HgZn2S3 (space group Fdd2, orthorhombic) | HSE06 | theoretical band-gap energy 2.14 eV
La6Sb2AsTe3 (space group P-1, triclinic), potassium-on-lanthanum substitution (K_{La}) (next to 2 As, 1 Sb and 3 Te), 1/18 substitution | r2SCAN | density of electronic states g(E) within roughly 0.4 eV on either side of the Fermi level 0.397 states/eV per atom
CoPTe (space group Pmn21), (100) surface, 9.0 Å film | BEEF-vdW | density of electronic states g(E) within roughly 0.2 eV on either side of the Fermi level 0.581 states/eV per atom
Fe5Ge3 (space group Im-3m) | r2SCAN | total magnetic moment per atom 1.39 μB per atom; vs experiment: Fe5Ge3 (B8_2, P63/mmc): saturation moment per atom = 1 μB (0 K)
Zr5Sn3Si (space group P6_3/mcm, hexagonal), aluminum-on-silicon substitution (Al_{Si}), 1/4 substitution | r2SCAN+D3(BJ) | energy of substitution 1.06 eV
Ti2CrCo (space group P4/mmm, tetragonal), neutral antisite titanium on the cobalt sublattice (Ti_{Co}), 32-atom supercell | PBEsol | density of electronic states g(E) within roughly 0.4 eV on either side of the Fermi level 1.016 states/eV per atom
CrAu5 (space group Cmmm, orthorhombic), molybdenum-on-chromium substitution (Mo_{Cr}), 1/4 substitution | r2SCAN | density of electronic states g(E) within roughly 0.4 eV on either side of the Fermi level 0.359 states/eV per atom | spin polarization near the Fermi level -2.54 % | total spin magnetic moment of the cell 0.681 μ_B | largest on-site spin moment 3.998 μ_B
YScO4 (space group Cm, monoclinic), (010) surface plane, 7.1 Å thick film | MACE-MPA-0 (machine-learned potential) | surface formation energy 1.08 J m-2
TiVWMn (space group F-43m, cubic), (110) surface plane, 4.2 Å thick film | PBEsol | surface formation energy 2.76 J m-2
Cs2Pb2STe2 (space group C2/m, monoclinic), neutral lead vacancy (V_{Pb}), 28-site supercell, all Δμ = 0 relative to the elemental phases | PET-OMat-S (machine-learned potential) | formation energy E_f 1.13 eV
Hf2Sn (space group I4/mcm, tetragonal) | r2SCAN | mean atomic volume 22.0 Å³ per atom
TeO2 (space group Fdd2), (010) surface, 10.6 Å film | MACE-MPA-0 (machine-learned potential) | surface formation energy 0.46 J m-2
Bi2Se3O10 (space group C2/c, monoclinic), bromine-on-selenium substitution (Br_{Se}) (4-fold site), 1/6 substitution | PBEsol+D3(BJ) | total spin magnetic moment of the cell 0.990 μ_B | largest on-site spin moment 0.066 μ_B
HfRh2Co (space group P4/mmm, tetragonal) | r2SCAN+rVV10 | density of electronic states g(E) within roughly 0.4 eV on either side of the Fermi level 0.619 states/eV per atom | spin polarization near the Fermi level -40.76 % | largest on-site spin moment 2.094 μ_B
In7N2P2Sb3 (space group R3m), neutral In vacancy (site 1 of 7), 42-atom cell | HISS | density of electronic states g(E) within roughly 0.4 eV on either side of the Fermi level 0.141 states/eV per atom
CoCu5Al4 (space group C2/m, monoclinic), (010) surface plane, 5.9 Å thick film | r2SCAN | surface formation energy 1.50 J m-2
Pb4S2SeTe (space group P-1) | r2SCAN | lattice constant a 4.360 Å | unit-cell parameter b 7.531 Å | c lattice constant 15.14 Å
Hf6Sb2As (space group P-62m, hexagonal) | HSE06 | theoretical band-gap energy 0.00 eV
ordered Zr0.5Ti0.5Se2 (space group P2/m, monoclinic), nitrogen-on-selenium substitution (N_{Se}) (next to 2 Ti and 1 Zr), 1/16 substitution | LDA | energy of substitution 0.06 eV
Sc6As2PSb3 (space group C2/m) | PBEsol | bulk elastic modulus 84 GPa
TiPdNiAu, (100) film, about 8 Å thick, with copper in place of the outermost gold | r2SCAN | spin polarization near the Fermi level 18.84 % | largest on-site spin moment 0.719 μ_B
ScZrCoGe2 (space group C2/m), neutral Co-on-Sc antisite, 30-atom cell, from the pure elements | PBEsol | formation energy E_f 3.02 eV
Rb2PdO2 (space group Immm, orthorhombic) | PBEsol | transverse wave speed c_T in a polycrystalline solid 2.076 km/s | Debye characteristic temperature from elastic data 266.4 K
Zr5Pb3 (space group P6_3/mcm, hexagonal), titanium-on-zirconium substitution (Ti_{Zr}) (8-fold site), 1/20 substitution | PBEsol | density of electronic states g(E) within roughly 0.4 eV on either side of the Fermi level 0.729 states/eV per atom